Calculated properties

## K3InP2 in Ibam
r2SCAN+rVV10 results
theoretical energy gap: 1.25 eV

## orthorhombic Ca5O24Pb3Zr8 in #26
HSE06 hybrid DFT results
theoretical energy gap: 4.45 eV

## orthorhombic KLiNaP7 in #61
HSE06 hybrid DFT results
theoretical energy gap: 3.09 eV

## cubic Ge4Mg3Pt3 in #229
r2SCAN meta-GGA results
theoretical energy gap: 0.00 eV

## hexagonal CN4Si2 in #176
HSE06 hybrid DFT results
theoretical energy gap: 3.73 eV

## monoclinic ordered Hg0.25Cd0.75GaAsS in #6
HSE06 hybrid DFT results
theoretical energy gap: 1.40 eV

## orthorhombic B3TaW2 in #63
r2SCAN+D4 results
theoretical energy gap: 0.00 eV

## orthorhombic F3O3Ta2 in #53
r2SCAN meta-GGA results
theoretical energy gap: 0.00 eV

## orthorhombic BaBiKO7U in #74
HSE06 hybrid DFT results
theoretical energy gap: 2.74 eV

## Sc2Si4O11 in C2/c
r2SCAN meta-GGA results
theoretical energy gap: 5.33 eV

## rhombohedral Mo3O7Zn in #146
r2SCANh results
theoretical energy gap: 1.75 eV

## orthorhombic C3Ca2MgO9 in #20
r2SCAN meta-GGA results
theoretical energy gap: 5.74 eV

## cubic Cu3Nb2O12Ti2 in #201
r2SCAN+U results
theoretical energy gap: 1.82 eV

## orthorhombic Be2S3Zn in #43
HSE06 hybrid DFT results
theoretical energy gap: 4.10 eV

## Ge5Te3SeS in R3m
r2SCAN+rVV10 results
theoretical energy gap: 0.51 eV

## CaAg4Sb2 in R-3m
r2SCAN meta-GGA results
theoretical energy gap: 0.00 eV